Calculated properties

Crystal	Case	Functional	Remark	Energetically favored charge state with the Fermi level at the top of the valence band of amorphous In2O3 [e]	Thermodynamically stable charge state for E_F at the a-In2O3 CBM [e]
aluminum on the indium site with added fluorine near the interface of a-HfO2 on a-In2O3	d_int = 6.7 Å (in a-In2O3, from interface #1)	HISS	one site in one model; shallow levels aren't counted; includes a wider rearrangement of the stack; a charge that is stable in HSE06 wasn't tried in r2SCAN	2	-1